Compound; Space group; Case; Functional; Remark; Result
interstitial O in amorphous In-Ga-Zn oxide (In:Ga:Zn = 2:1:2); -; at a site where it rests at charge 0 as a peroxide ion, with O bonded to Ga at 1.98 Å, In at 2.24 Å, and O bonded to Zn at 1.95 Å, Zn at 1.99 Å; r2SCAN; "a learned potential made the glass; not checked against measurements, and a related check on crystals missed; a single hole may be bound too weakly; one site in one model; a lower form of another sort isn't counted; the holes would rather be in the valence band"; "charge-state transition level (-/2-) under the CBM 1.13 eV; charge-state transition level (-/2-) referenced to the VBM -0.02 eV"
Zn–W pair (neutral atoms, isolated); -; classical trajectories on the repulsive branch of the lowest potential curve found, at the stated c.m. energy; scalar-relativistic CCSD(T); "not checked against measurements; less sure, as one determinant describes the pair poorly"; "transport cross section at 100 eV 4.38 Å²; transport cross section at 300 eV 2.79 Å²"
Ru(0001), with a quarter layer of O in hcp hollows (2×2); -; O atom (bonded to N) of intact adsorbed NO, coverage 0.99 per nm²; PBEsol ΔSCF on r2SCAN+rVV10 geometries; -; oxygen 1s electron binding energy below the Fermi level after calibration against a single experimental peak 532.32 eV
SrPdTl₂; Cmcm; r2SCAN cell and atomic positions, with b > c > a; LAK; -; areal ballistic conductance for transport normal to the (111) plane 0.508 ×10¹⁵ S/m²
low-density a-InGaZnO₄ (ρ = 5.53 g/cm³); -; "In atom (neighbours O at 2.10, 2.12, 2.13 and 2.15 Å; nearest metal Ga at 3.08 Å; 2.22 Å from the defect) at an O vacancy holding one H (charge 0; as H on metal; the missing O was bonded to 2 In and 1 Ga; nearest metals In at 1.9 Å, Ga at 2.0 Å, In at 2.2 Å, Zn at 3.9 Å and Zn at 3.9 Å)"; r2SCAN; "a learned potential made the glass; this form is never the stable one in HSE06"; "s-channel spin population in the atom's projector augmented-wave sphere 0.059 electrons; p-projected spin density integrated over the atomic PAW sphere 0.051 electrons; d contribution to the atomic spin moment inside the PAW sphere 0.011 electrons"
bare W(110); -; "Mo(C6H6)2 adsorbed on a full inhibitor layer of acetylacetone (enol) (bound by Hacac → C5H7O2* + ½ H2; 2.7 per nm²), less one molecule per cell,, 1.48 nm² cell"; transition-state theory on optB88-vdW//r2SCAN+rVV10; "not checked against measurements; a structure isn't fully relaxed; with estimated vibrations"; "Arrhenius activation energy of molecular desorption at 250 °C 1.61 eV; 150 °C rate constant for desorption as the intact molecule, as log10(k/s⁻¹) -1.6; 250 °C rate constant for desorption as the intact molecule, as log10(k/s⁻¹) 2.1; 350 °C rate constant for desorption as the intact molecule, as log10(k/s⁻¹) 4.6"
gas-phase dissociation TiCpF → TiF + Cp; -; -; ωB97M-V//ωB97X-D3(BJ); not checked against measurements; bond dissociation energy (BDE) at 0 K 4.39 eV
non-crystalline Si₄O₅N₂; -; reaction Si-N + H2O → Si-OH + H-N of one molecule with one Si-N bond, attack at Si bearing 2 O and 2 N, one 1.73 Å bond chosen as representative, leaving N attached to 3 Si with its other bonds 107° and 129° from it; PBE0-D3(BJ) on r2SCAN+rVV10 geometries; "the same calculation in r2SCAN+rVV10 missed its lab check on reaction energies; a learned potential made the glass; the attacked bond doesn't fully break"; reaction energy ΔE referenced to the isolated molecule and the bare glass, negative if favorable 0.83 eV
m-hafnium oxide; -; point defect Si_{Hf}, M_tot = 1 μ_B at q = -1, M_tot = 0 μ_B at q = -2; r2SCAN; "the host also self-traps holes; such values missed their lab check"; free-to-bound emission linewidth at 0 K (hole capture in charge state -2) 0.59 eV
ZnTe; F-43m; intrinsic stacking fault on (111), under 2% tensile biaxial strain in the plane; PBEsol on r2SCAN geometries; not checked against measurements; planar fault energy 29.2 mJ/m²
clean TiN(100) surface; -; "C atom (bonded to H, N and 2 C; one of 2 alike) of intact adsorbed SiH3(NiPr2), coverage 0.86 × 10¹⁴ cm⁻²"; r2SCAN on r2SCAN+rVV10 geometries; the hole is probably overscreened in this small cell; "QTAIM charge of C in the presence of the core hole, including the hole's charge -0.72 e; Bader electron gain ΔN of the adsorbate in response to core ionization (overestimates the transferred charge) 0.40"
a-InGaZnO (In:Ga:Zn = 3:2:1); -; O atom (bonded to 3 In and 1 Ga at 1.94 to 2.28 Å), pristine, quenched model 2; r2SCAN with semicore states; "such values missed their lab check; a learned potential made the glass"; ¹⁷O C_Q -2.61 MHz
interfacial Mg in the Cu(111)/Ta-TaN(0001) coincidence interface (Ta-terminated TaN, WC structure type); -; substitutional solute on the Cu sublattice at 1.1 Å from the interfacial plane, 0.66 nm² per solute, 4:3 supercell matching, rotation 30°, in-plane strain in TaN of -0.6% and -0.6%; r2SCAN; "not checked against measurements; an idealized interface, with no sites tried inside the TaN"; segregation energy relative to a substitutional site in bulk Cu (negative = favorable segregation) 0.20 eV
Si0.5Ge0.5(100), with OH on each dimer's Si and H on its Ge, on alternate sides of the row; -; etch step (*Ge)(*GeH)(*Si)Si(OH) + HF(g) + H2O(g) → (*Ge)(*GeH)SiF(OH) + *SiH + H2O(g) (HF breaking the Si-Si back bond, with H2O as the proton's relay), at the Si that starts bonded to O at 1.66, Si at 2.36, Ge at 2.40 and Ge at 2.47 Å, whose 2.36 Å bond breaks, 1.22 nm² cell; r2SCAN+rVV10; "its k-points omit Γ, so the gap may be too wide; one random arrangement of the alloy"; calculated Eg of the thin slab before reaction, surface states included 1.49 eV
Al(111) with 0.9 F per nm² on its terrace; -; etch step *AlF + *F → AlF2(g) (the Al is an adatom, and takes F from the terrace), 1.10 nm² cell; r2SCAN+rVV10; "not checked against measurements; the initial surface has a lower form; the open-shell product is less sure"; E_rxn to the isolated products 1.56 eV
thermal ALD of rhodium on Rh(111) with RhH(CO)₄ as the precursor, followed by O₃ and then H₂; -; doses: 10 Pa for 2 s then 100 Pa for 10 s then 100 Pa for 10 s, with 5 s purges; a mean-field microkinetic model on r2SCAN+rVV10//rev-vdW-DF2 (worse than guessing on published processes); "this model missed its lab check; the model has no sink for the precursor's carbon, so any that stays limits growth; the slab's lower magnetic state isn't used; unlimited, CVD-like growth from an endless supply of gas"; "net growth per cycle (GPC) of Rh at 200 °C 640 atoms/nm²; net growth per cycle (GPC) of Rh at 300 °C 73000 atoms/nm²; net growth per cycle (GPC) of Rh at 400 °C 140000 atoms/nm²"
reactant complex of the gas-phase protolysis Si(CH3)3(N(CH3)2) + HCl → SiCl(CH3)3 + HN(CH3)2; -; singlet state; ωB97M-V//ωB97X-D3(BJ); not checked against measurements; H(298 K) − ΣH(free reactants, 298 K) -49.8 kJ/mol
Sr–Mo pair (neutral atoms, isolated); -; classical trajectories on the repulsive branch of the lowest potential curve found, at the stated c.m. energy; scalar-relativistic CCSD(T); "not checked against measurements; less sure, as one determinant describes the pair poorly"; "transport cross section at 100 eV 4.82 Å²; transport cross section at 300 eV 3.08 Å²; transport cross section at 1000 eV 1.67 Å²; transport cross section at 3000 eV 0.866 Å²"
amorphous SiO2 with 4.1 OH per nm²; -; "reaction O-H* + HfCl4 → O-HfCl3* + HCl at a full inhibitor layer of butyl(dimethylamino)dimethylsilane (bound by SiMe2(nBu)(NMe2) + H* → SiC6H15* + C2H7N; 2.1 per nm²), 1.45 nm² cell, gas at 10 Pa"; transition-state theory on r2SCAN+rVV10; "not checked against measurements; an unconfirmed saddle; one patch of a glass that a learned potential made; the separated products may be too high; the slab has a lower form; with estimated vibrations"; "log10 of the net turnover frequency in s⁻¹ at 150 °C, neglecting competing reactions -0.7; log10 of the net turnover frequency in s⁻¹ at 250 °C, neglecting competing reactions -0.6; log10 of the net turnover frequency in s⁻¹ at 350 °C, neglecting competing reactions -0.5"
the reaction PH2* → PH* + H* on Ni-terminated δ-Ni2Si(100) (axes b < a < c); -; -; rev-vdW-DF2; this method missed its lab check; ETS − EIS, with the adsorbed reactant as initial state 0.39 eV
electron-induced heterolysis AsH₂(NH₂) → AsH₂⁺ + NH₂⁻ in the gas phase; -; -; ωB97M-V//ωB97X-D3(BJ); not checked against measurements; thermochemical reaction threshold ΔE(0 K) 11.33 eV
LiF(100); -; reaction Li* + F* + Al(CH3)3(g) → Li vacancy + Li(CH3)(g) + AlF(CH3)2(g) at a top Li atom (originally bonded to 5 F), 1.18 nm² cell; RPBE//r2SCAN+rVV10; r2SCAN+rVV10 missed its lab check on which materials etch; total reaction energy per atom removed 3.76 eV
gaseous GeCl3(iPr-amd); -; iPr-amd: N,N'-diisopropylacetamidinato; PBE0-D3(BJ); -; "electric dipole moment 7.12 D; E_HOMO -7.00 eV; calculated ε_LUMO − ε_HOMO 5.72 eV; ZPE correction to the electronic energy 656.4 kJ/mol; standard molar entropy at 298 K 588 J/(mol K); harmonic frequency of the mode with the highest IR intensity 1525 cm⁻¹"
silicon; Fd3̄m; nitrogen on a silicon site at a coherent twin boundary (CTB) on (111), q = +1, with respect to the same defect in the bulk; PBEsol on rescaled r2SCAN geometries (VASP); not checked against measurements; "E_seg (hexagonal stacking, 1.2 Å from the fault midplane) -0.004 eV; site energy at 2.0 Å from the fault center (cubic stacking) -0.006 eV; site energy at 5.1 Å from the fault center (cubic stacking) -0.002 eV"